First-principles data

1. the gas-phase dissociative electron attachment e⁻ + FCN → CF⁻ + N, parent molecule: cyanogen fluoride: B2GP-PLYP-D3(BJ)//ωB97X-D3(BJ) (remark: not checked against measurements) 0 K thermochemical threshold energy 6.77 eV
2. gas-phase dissociative electron attachment e⁻ + Zr(vinyl)Cl3 → Zr(vinyl)Cl2 + Cl⁻: ωB97M-V//ωB97X-D3(BJ) (remark: not checked against measurements) 0 K thermochemical threshold energy 1.30 eV
3. MoF⁺ formation from gas-phase MoHF (e⁻ + MoHF → MoF⁺ + H + 2e⁻): r2SCAN-D4//ωB97X-D3(BJ) (remark: not checked against measurements) 0 K thermochemical threshold energy 10.79 eV
4. ReOF2⁺ formation from gas-phase ReOF3 (e⁻ + ReOF3 → ReOF2⁺ + F + 2e⁻): ωB97M-V//ωB97X-D3(BJ) (remark: not checked against measurements; a ground state's spin is unsure) 0 K thermochemical threshold energy 13.74 eV